According to PBEsol, Ti2Rh2CoCuAl2 (space group P-4m2) has a shear modulus (Hill average) of 73.95 GPa, a Young's modulus (Hill average) of 196.2 GPa, an elastic constant C11 of 309.2 GPa, an elastic constant C12 of 98.43 GPa, an elastic constant C13 of 160.5 GPa and an elastic constant C33 of 241.2 GPa.

At the LDA level, BaAu2Pb2 (space group P2_1/m) shows a density of states within about 0.2 eV of the Fermi level of 0.474 states/eV per atom.

At the PBEsol level, Eu3SnZnTe5 (space group R3m) shows a largest spin moment on one atom of 6.849 μB.

At the RPA@r2SCAN level, Mg2HfZrN4 (space group P2/m) (remark: doubtful: it includes the strain energy of another functional's geometry) shows a formation energy of -1.6 eV/atom.

At the MACE-MPA-0 (machine-learned potential) level, Zr2WSi2 (space group P4/mbm) ((001) in-plane biaxial strain of +0.8%) shows an energy relative to the unstrained cell of 2.042 meV/atom and a mean in-plane stress, positive in tension of 2.412 GPa.

According to MEAM (force field), 21R-SiC (space group R3m) (+4.5% shear strain between [1-100] and [0001]) has an energy relative to the unstrained cell of 7.549 meV/atom and a shear stress of 5.298 GPa.

According to HSEsol, Cr3NbHf2N6 (space group P3m1) (at 2.5 GPa) has a magnetic moment of 0.6 μB/atom.

According to LDA, Cu2PbSnSeTe3 (space group Ama2) has a calculated smallest direct gap of 0.446 eV.

According to HSE06, LaLu5IrSe2 (space group Amm2) has a calculated band gap of 0.0 eV.

At the TPSS level, ordered BaMo0.5W0.5O4 (space group I-4) (remark: doubtful: it includes the strain energy of another functional's geometry) shows a formation energy of -2.6 eV/atom.

According to r2SCAN, stannite Cu2ZnSiTe4 (space group I-42m) has a volume of 27 Å³/atom.

At the r2SCAN level, In4N2AsSb (space group P-4m2) shows a density of 6.264 g/cm³, a mean distance to the nearest neighbour of 2.359 Å, a lattice constant a of 3.943 Å, a lattice constant c of 11.66 Å and a mean distance from the In site to its 2 nearest neighbours of 2.254 Å.